Computed values

1. α-cristobalite SiO$_2$(101) slab bearing 4.9 single silanols (≡Si-OH) per square nanometer of surface, band of the Si-O stretch of O bonded to Hf and Si (one mode per cell) at the reacting site after the step O-H* + HfCp(NMe2)3 → O-Hf(NMe2)3* + CpH, 1.6 nm² supercell: rev-vdW-DF2 (remark: not checked against measurements; the product may have lower forms) infrared intensity (per cell, field normal to the surface) 270 km/mol